Calculations on B8 aluminium phosphide ((112̄0) plane strained biaxially by -2.25%) with DFT (r2SCAN) yield a N(E) within ~0.2 eV of EF of 0.097 states/eV per atom, a strain energy per atom of 12.19 meV per atom and a mean in-plane stress σ∥ (positive = tensile) of -5.484 GPa.

With MACE-MPA-0 (machine-learned potential), we obtain for tetragonal W-Pt-Sn compound WPt₆Sn (P4/mmm) a ΔHf of -0.27 eV per atom.

Calculations on monoclinic AuSb (gold antimonide) (P2₁/m) with rMS-RPBEl yield a mean atomic volume of 22.1 A^3/atom.

With DFT (r2SCAN), we obtain for orthorhombic La-Lu-Sn compound La₂LuSn₂ (Immm) (lattice fixed to that of La₂ScSn₂) a nearest-neighbor distance averaged over all atoms of 3.121 Å and a mean bond length between the Lu site and its 4 nearest neighbours of 2.974 Å.

With DFT-PBEsol, we obtain for CoPd (Pmma) (-1.5% biaxial strain in the (001) plane) a mean in-plane stress σ∥ (positive = tensile) of -5.769 GPa.

With DFT (r2SCAN), we obtain for K4NiO4 (C2/m) a largest local magnetic moment (spin contribution) of 0.964 μ_B.

With hybrid DFT (HSE06), we obtain for hexagonal zinc telluride (P6₃mc) (-2% axial strain in the [112̄0] direction) an electron effective mass of 0.12 m_0. Measurements on unstrained ZnTe (F-43m) find an electron mass of 0.124 m_e (conduction band edge).

Calculations on tetragonal CFe₂SnW (P4/mmm) ((001) plane strained biaxially by +1%) with mBEEF yield a magnetic moment of 0.78 μB/atom.